First-principles data

formula; symmetry; functional; states at the Fermi level [per eV per atom]
In5CoPr; P4/mmm, #123; r2SCAN; 0.33
CuPdCa2; Fm-3m, #225; r2SCAN; 0.52
CrCo2GaC; P4/mmm; r2SCAN; 0.59
Zn6Sc2Ca; P6/mmm, #191; r2SCAN; 0.51
Al5Zn3Ca2; P-4m2, #115; r2SCAN; 0.27
Ni2TlSe2; I4/mmm, #139; r2SCAN; 0.51
Cu3Rh2Sr2; C2/m, #12; r2SCAN; 0.36
Zn5Rh; P-62m, #189; r2SCAN; 0.35
Cu14PdAs; Amm2, #38; r2SCAN; 0.36
Cu4Si; Imma, #74; r2SCAN; 0.27
Ti4CrC5; R-3m; r2SCAN; 0.28
FeSc3Ge3; C2/m, #12; r2SCAN; 0.44
Zn12Au7Sr2; P-6, #174; r2SCAN; 0.30
AgIrSr5; C2/c, #15; r2SCAN; 0.56
GaCr5V6; Immm, #71; r2SCAN; 0.89
Ga7Au3Yb; R-3c, #167; r2SCAN; 0.47